DFT results

r²SCAN gives cubic Zn$_2$La$_4$O [Fd$\bar{3}$m] a formation energy of -1.05 eV/atom.
r²SCAN gives orthorhombic Sn$_{11}$PtO$_{24}$ [Pmmm] a formation energy of -1.76 eV/atom.
r²SCAN+rVV10 predicts that cubic Ir$_2$CuS$_4$ has a formation energy of -0.49 eV/atom.
r²SCAN predicts that cubic ReTa$_3$ [Fm$\bar{3}$m] has a formation energy of -0.25 eV/atom.
r²SCAN+rVV10 predicts that orthorhombic GaCdON [Pna2$_1$] has a formation energy of -0.95 eV/atom.
r²SCAN gives Zn7Be8NiS16 [P1] (no spin) a formation energy of -0.98 eV/atom.
r²SCAN gives monoclinic Ga$_2$Ru$_2$La$_3$ [P2$_1$/m] a formation energy of -0.54 eV/atom.
r²SCAN predicts that Rb3MnBr5 [I4/mcm] has a formation energy of -1.76 eV/atom.